Calculated properties

Within PBEsol, BeCd3Zn2S6 [P3m1] is found to have a harmonic average of the effective mass of holes over crystal directions of 0.429 m₀, a Hill shear modulus of 23.41 GPa, a polycrystalline Young's modulus (Hill) of 63.06 GPa, a second-order elastic constant C11 of 93.69 GPa and a second-order elastic constant C12 of 51.53 GPa.

Within LDA, t-selenium (+2% strain along [11-20], no Poisson relaxation) (remark: doubtful: it relaxed to a cell whose proportions differ from the given one's by over 8%) is found to have a harmonic average of the effective mass of holes over crystal directions of 0.160 m₀, an energy relative to the unstrained structure of 1.043 meV per atom and a σ_uniaxial (tensile > 0) of 0.926 GPa. When unstrained Se (trigonal, P3121) is measured, the hole mass is 1.4 m_e (density-of-states).

monoclinic Pb3ZrTi2O9 [No. 8] (ε_biax = -0.5% in the (001) plane) was studied in PBEsol, where its harmonic average of the effective mass of holes over crystal directions equals 0.514 m₀, its energy relative to the unstrained structure equals 0.593 meV per atom and its ⟨σ∥⟩ (tension positive) equals -1.112 GPa.

Within PBEsol, theta-alumina (ε_biax = -1% in the (001) plane) is found to have a harmonic average of the effective mass of holes over crystal directions of 4.149 m₀, an energy relative to the unstrained structure of 2.429 meV per atom and a ⟨σ∥⟩ (tension positive) of -3.769 GPa.

monoclinic Al6AsSb5 [No. 8] was studied in PBE+D3, where its harmonic average of the effective mass of holes over crystal directions equals 0.187 m₀.

Within WC, monoclinic Ag2PbO2 (silver plumbite) [No. 15] (remark: doubtful) is found to have a harmonic average of the effective mass of holes over crystal directions of 1.046 m₀.

W2Mo2SSe7 [Pm] (+3% biaxial strain in the (001) plane) was studied in GFN1-xTB (tight binding) (remark: doubtful: it relaxed to a cell whose proportions differ from the given one's by over 8%), where its harmonic average of the effective mass of holes over crystal directions equals 0.572 m₀, its energy relative to the unstrained structure equals 18.44 meV per atom and its ⟨σ∥⟩ (tension positive) equals 4.917 GPa.

Within PBEsol, rhombohedral La2ScAlO6 [No. 148] is found to have a harmonic average of the effective mass of holes over crystal directions of 0.980 m₀.

Within PBEsol, monoclinic Cs2CdZnO3 [No. 7] (ε_biax = +2% in the (100) plane) is found to have a harmonic average of the effective mass of holes over crystal directions of 1.765 m₀, an energy relative to the unstrained structure of 4.207 meV per atom and a ⟨σ∥⟩ (tension positive) of 1.989 GPa.

Within PBE, cubic spinel cadmium indate (ε_biax = +2.4% in the (001) plane) (remark: doubtful) is found to have a harmonic average of the effective mass of holes over crystal directions of 1.885 m₀ and an energy relative to the unstrained structure of 6.459 meV per atom.

InGa2AlO6 [Cm] was studied in revPBE+D3(BJ) (remark: doubtful), where its harmonic average of the effective mass of holes over crystal directions equals 4.395 m₀.

Within PBE+D3(BJ), monoclinic W2Mo2S3Se5 [No. 6] (ε_biax = +1.2% in the (001) plane) is found to have a harmonic average of the effective mass of holes over crystal directions of 0.779 m₀, an energy relative to the unstrained structure of 4.020 meV per atom and a ⟨σ∥⟩ (tension positive) of 2.880 GPa.

Within WC, trigonal Sc3C2F [No. 164] (remark: doubtful) is found to have a harmonic average of the effective mass of holes over crystal directions of 0.846 m₀.

LiNbO3-type zinc metagermanate was studied in LDA, where its harmonic average of the effective mass of holes over crystal directions equals 2.537 m₀.

orthorhombic HfZrO4 (HZO) [No. 59] (ε_biax = +1.5% in the (001) plane) was studied in PBEsol (remark: doubtful), where its harmonic average of the effective mass of holes over crystal directions equals 1.424 m₀.

KBiO2 [R-3m] was studied in BLYP, where its harmonic average of the effective mass of holes over crystal directions equals 2.323 m₀.

Within rev-vdW-DF2, monoclinic WMo3S4Te4 [No. 6] (ε_biax = +3% in the (001) plane) is found to have a harmonic average of the effective mass of holes over crystal directions of 0.915 m₀, an energy relative to the unstrained structure of 22.38 meV per atom and a ⟨σ∥⟩ (tension positive) of 5.342 GPa.

Within PBEsol, monoclinic Mg2GeSiN4 [No. 7] is found to have a harmonic average of the effective mass of holes over crystal directions of 1.642 m₀.

Within PBEsol, monoclinic LaLuSi2O7 [No. 5] (+4.5% shear, axes [100] and [010]) (remark: doubtful) is found to have a harmonic average of the effective mass of holes over crystal directions of 1.959 m₀.

Within r2SCAN, monoclinic Ga2AlPAs2 [No. 6] is found to have a harmonic average of the effective mass of holes over crystal directions of 0.206 m₀.

rhombohedral Al2PSb [No. 160] (-3% strain along [0001], no Poisson relaxation) was studied in PBE, where its harmonic average of the effective mass of holes over crystal directions equals 0.231 m₀, its energy relative to the unstrained structure equals 9.362 meV per atom and its σ_uniaxial (tensile > 0) equals -4.019 GPa.

trigonal Sn2SSe3 [No. 164] (+1% uniaxial strain parallel to [1-100]) was studied in PBE+D3(BJ), where its harmonic average of the effective mass of holes over crystal directions equals 0.599 m₀, its energy relative to the unstrained structure equals 0.704 meV per atom and its σ_uniaxial (tensile > 0) equals 0.923 GPa.

RbSbF6 [R-3] (+2.4% biaxial strain in the (10-10) plane, other dimensions held) was studied in PBEsol (remark: doubtful), where its harmonic average of the effective mass of holes over crystal directions equals 9.033 m₀.

tetragonal HfGeSi2O8 [No. 119] (+2% (110) biaxial strain, out-of-plane dimension fixed) was studied in PBEsol, where its harmonic average of the effective mass of holes over crystal directions equals 1.949 m₀, its energy relative to the unstrained structure equals 11.75 meV per atom and its ⟨σ∥⟩ (tension positive) equals 9.387 GPa.

brookite titanium dioxide [No. 61] (-3% strain along [001], no Poisson relaxation) was studied in GFN1-xTB (tight binding), where its harmonic average of the effective mass of holes over crystal directions equals 3.725 m₀, its energy relative to the unstrained structure equals 7.017 meV per atom and its σ_uniaxial (tensile > 0) equals -8.124 GPa. Measurements on unstrained TiO2 (anatase, I41/amd) find a hole mass of 0.8 m_e.

hexagonal Ge3Si3N8 [No. 174] (ε_biax = +1.5% in the (0001) plane) was studied in PBEsol (remark: doubtful), where its harmonic average of the effective mass of holes over crystal directions equals 2.542 m₀.

Cd5SSe2Te2 [Imm2] was studied in r2SCAN, where its harmonic average of the effective mass of holes over crystal directions equals 0.234 m₀.

Ba2TiSnO6 [P4/mmm] (+4.5% uniaxial strain along [110], other dimensions held) was studied in PBE (remark: doubtful), where its harmonic average of the effective mass of holes over crystal directions equals 1.200 m₀.

Within LAK, monoclinic SnSiO4 [No. 3] is found to have a harmonic average of the effective mass of holes over crystal directions of 6.088 m₀.

Within PBE, monoclinic WO3 [P21/c] (-2.4% uniaxial strain along [100]) (remark: doubtful) is found to have a harmonic average of the effective mass of holes over crystal directions of 2.194 m₀ and a σ_uniaxial (tensile > 0) of -1.186 GPa.

Within optB88-vdW, hexagonal WMoS4 [No. 187] (+2% strain along [11-20], no Poisson relaxation) is found to have a harmonic average of the effective mass of holes over crystal directions of 0.699 m₀, an energy relative to the unstrained structure of 4.929 meV per atom and a σ_uniaxial (tensile > 0) of 4.167 GPa.

Within PBE, monoclinic GeSi2O6 [No. 5] (+1.2% uniaxial strain parallel to [001]) (remark: doubtful) is found to have a harmonic average of the effective mass of holes over crystal directions of 3.431 m₀.